cubic MgO(001) slab in Fm-3m, 17.0 Å thick film by PBE → electron affinity 1.59 eV [experiment: MgO (Fm-3m): electron affinity 0.85 eV]
rhombohedral ordered InSe0.5S0.5 in R3m, free-standing 2D crystal, 4L by LDA (remark: doubtful) → electron affinity 4.74 eV
TlF-I in P4/nmm, free-standing 2D crystal, 1-layer by HSE06@PBE → electron affinity 2.02 eV
NaNO2 in Imm2, (110) surface, 5.9 Å film by PBE → electron affinity 3.02 eV
rhombohedral GeSb2S2Te2 in R3m, free-standing 2D crystal, 1-layer by rev-vdW-DF2 (remark: doubtful) → electron affinity 5.55 eV
trigonal HfSSe in P3m1, free-standing 2D crystal, 2L by PBE+D3(BJ) → electron affinity 5.08 eV
hexagonal Li3As(11-20) slab in P6/mmm, 4.5 Å thick film by PBEsol → electron affinity 2.35 eV
tetragonal KAlF4(100) slab in I-4m2, 18.3 Å thick film by HSE06@PBE → electron affinity 2.45 eV
AsI3, free-standing 2D crystal by LDA → electron affinity 4.11 eV
rhombohedral GeBiSbTe4 in R3m, free-standing 2D crystal, 2L by optB86b-vdW (remark: doubtful) → electron affinity 4.31 eV
orthorhombic Ga3As2Sb(100) slab in Imm2, 4.1 Å thick film by HSE06@PBE → electron affinity 3.41 eV
Sc2O3 in R-3c, (0001) surface, 4.7 Å film by LDA → electron affinity 1.76 eV
trigonal MoSSe in P-3m1, free-standing 2D crystal, 5L by SCAN (remark: doubtful) → electron affinity 3.99 eV
rhombohedral ordered AlP0.5As0.5(11-20) slab in R3m, 7.9 Å thick film by HSEsol → electron affinity 4.12 eV
AgTlTe in Pnma, (010) surface, 9.9 Å film by r²SCAN → electron affinity 3.37 eV
rhombohedral CdCl2 in R-3m, free-standing 2D crystal, 4L by LAK → electron affinity 3.94 eV
orthorhombic Ge2Si(100) slab in Imma, 4.0 Å thick hydrogen-passivated film by revPBE → electron affinity 2.70 eV
rhombohedral GeTe(11-20) slab, 10.4 Å thick film by r²SCAN → electron affinity 4.16 eV [experiment: GeTe (R3m): electron affinity 4.2 eV (2e+20 carriers per cm³, from Al-Al2O3-GeTe junction, tunnelling)]
Al3BN4, free-standing 2D crystal by rSCAN → electron affinity 2.17 eV
SnSSe, neutral S vacancy in a sheet, 36-atom cell by HSE06@PBE (remark: doubtful) → electron affinity 5.05 eV
orthorhombic ordered In0.5Ga0.5P(100) slab in Pmn21, 8.1 Å thick film by revTPSS → electron affinity 3.65 eV
CsI, (001) film, about 12 Å thick, with Rb for the outermost Cs by rSCAN → electron affinity 1.66 eV
trigonal ordered Cd0.5Hg0.5Se(11-20) slab in P3m1, 4.3 Å thick film by PBE → electron affinity 3.46 eV
monoclinic ordered Cd0.6Hg0.2Zn0.2Te(010) slab in Cm, 4.5 Å thick film by HSE06@PBE → electron affinity 3.12 eV
monoclinic ordered InSe0.75S0.25 in Cm, free-standing 2D crystal, 2L by HSE06@PBE (remark: doubtful) → electron affinity 4.44 eV
rhombohedral ordered AlP0.6As0.4(11-20) slab in R3m, 4.0 Å thick film by PBE → electron affinity 3.73 eV
NaBiS2, (11-20) film, about 8 Å thick ({110} on the underlying cubic axes) by HSE06 → electron affinity 2.73 eV
β-NaFeO2-type MgSiN2(100) slab, 7.9 Å thick film by PBEsol → electron affinity 2.64 eV
tetragonal ordered Sc0.5In0.5N(110) slab in P4/mmm, 4.5 Å thick film by PBE → electron affinity 3.43 eV
PbSe in Cmcm, sheet, 1 layer by LDA → electron affinity 3.64 eV [experiment: PbSe (Fm-3m): electron affinity 4.2 eV]
GaAlWO6 in P-421m, (100) surface, 6.9 Å film by PBEsol → electron affinity 5.77 eV
pyrite-type PdAs2(001) slab, 6.1 Å thick film by r²SCAN → electron affinity 4.93 eV